In-Ga-Zn oxide (amorphous, 1:3:6 metal atomic ratio), Zn atom (neighbours O at 1.91, 1.93, 1.94 and 2.03 Å; H at 1.76 Å; nearest metal Zn at 2.98 Å; 1.76 Å from the defect) at interstitial H (charge 0; as H on metal; nearest metals Zn at 1.8 Å, Zn at 1.8 Å, Zn at 2.1 Å, Zn at 2.4 Å and Ga at 3.0 Å) | HSE06 on r2SCAN geometries (remark: a learned potential made the glass; the structure isn't a minimum in HSE06; the isotropic part lacks core polarization; this form is never the stable one in HSE06) | isotropic ⁶⁷Zn hyperfine coupling -49.1 MHz | principal ⁶⁷Zn hyperfine value (smallest in size) -29.5 MHz | principal ⁶⁷Zn hyperfine value (middle in size) -56.9 MHz | principal ⁶⁷Zn hyperfine value (largest in size) -61.0 MHz